| formula | symmetry | case | functional | remark | result |
|---|---|---|---|---|---|
| Si3GeSn2 | P3m1 | -1% biaxial strain in the (0001) plane | GFN1-xTB (tight binding) | - | strain-induced change in total energy 1.982 meV per atom; mean biaxial stress (tension positive) -0.993 GPa |
| monoclinic Ca5BiPO2 | #8 | - | PBEsol+D3(BJ) | - | electron band mass 0.23 m_e |
| Fr2PdF6 | Fm-3m | - | MN12-SX | - | theoretical Eg^dir 5.609 eV; median energy of optical transitions 14.93 eV |
| trigonal In2TeSe | #164 | - | HSE06+D3(BJ) | - | theoretical Eg^dir 0.919 eV |
| WPt4 | I4/m | - | EAM (force field) | - | Voigt–Reuss–Hill shear modulus 37.45 GPa; aggregate Young's modulus Y (VRH) 106.4 GPa; stiffness matrix element C11 265.3 GPa; stiffness matrix element C12 198.9 GPa; stiffness matrix element C13 206.8 GPa; stiffness matrix element C33 245.5 GPa |
| trigonal lanthanum zirconium cobalt germanide (LaZrCo2Ge2) | #164 | - | vdW-DF2 | - | electronic density of states near the Fermi level (within about 0.2 eV) 0.725 states/eV per atom |
| tetragonal MnNi6Zn intermetallic | #123 | - | SevenNet-l3i5 (machine-learned potential) | without LO-TO splitting | highest Γ-point phonon frequency 273 cm⁻¹ |
| Y4SnPTe2 | Imma | C2/m order with 62% unlike pairs | r2SCAN | - | ΔEf -1.46 eV per atom |
| monoclinic InAl3As2P2 | #6 | - | LDA | doubtful: it includes the strain energy of another functional's geometry | ΔEf -0.44 eV per atom |
| rhombohedral Ni5Sn intermetallic | #155 | FM state | AM05 | - | net magnetization 0.00 μB/atom |
| HgCd4S2Te3 | R3m | - | Stillinger-Weber (force field) | - | stiffness matrix element C44 21.66 GPa; isotropic Poisson ratio (VRH) 0.292; isotropic aggregate VP 3.591 km s⁻¹; vt (polycrystal) 1.947 km s⁻¹; Debye characteristic temperature from elastic data 208.1 K |
| HfZr7C4O | R3m | - | MACE-MPA-0 (machine-learned potential) | - | stiffness matrix element C44 67.55 GPa; isotropic Poisson ratio (VRH) 0.275; isotropic aggregate VP 6.003 km s⁻¹; vt (polycrystal) 3.343 km s⁻¹; Debye characteristic temperature from elastic data 442.6 K |
| Ti4Co3IrAs4 | P-43m | - | RS-DDH | - | strong optical absorption onset E_onset at 10 μm⁻¹ 2.183 eV; spectral reflectance at 589 nm 50.09 %; refractive index at 589 nm 5.830; imaginary part of the refractive index at 589 nm 0.266; refractive index at 193 nm 2.043; imaginary part of the refractive index at 193 nm 2.326 |
| SrCaCu4O4 | I-4m2 | +6.75% shear strain between [100] and [001] | PBEsol | - | electron band mass 0.26 m_e |
| Zn7Cu | Fmmm | -1.5% biaxial strain in the (010) plane | SevenNet-l3i5 (machine-learned potential) | - | V/N 14.3 A^3/atom |
| PbHfS3 | R3c | - | PBEsol | - | relative energy vs. the Pm-3m polymorph -190.1 meV per atom |